According to r2SCAN+rVV10, NiAgCu4Al2 in R3m has a calculated band gap of 0.0 eV.
At the BEEF-vdW level, a neutral Rh antisite on the Hf site in hafnium rhodium nickel boride (Hf3Rh3Ni2B) in P-62m, No. 189 (27-atom supercell) shows a density of states within about 0.4 eV of the Fermi level of 0.481 states/eV per atom.
According to r2SCAN meta-GGA, Fr3FeF6 in Fm-3m has a calculated band gap of 2.7 eV.
According to HSE06 hybrid DFT, the (010) surface of AgTl2CrCl6 in C2/m (6.9 Å film) has a calculated band gap of 3.0 eV.
According to HSE06 hybrid DFT, the (110) face of Ba-Mg-Au compound Ba2MgAu in P4/mmm, No. 123 (8.5 Å slab) (remark: doubtful: it includes the strain energy of another functional's geometry) has a surface energy of 0.4 J/m².
According to r2SCAN meta-GGA, a substitutional N impurity at the O site in BNbO4 in F-43m, No. 216 (1 out of 16) has a calculated widest gap near the Fermi level of 3.633 eV and a calculated gap between filled and empty levels of 0.000 eV.
According to DFT (PBEsol), calcium vanadium oxide (CaV2O5) in Cmcm, No. 63 has a net magnetic moment of 0.2 μB per atom.
At the DFT (PBEsol) level, Hf3IrAu2Al3 in P-62m shows a lowest optical phonon at the zone centre (negative if imaginary) of 95.32 cm⁻¹.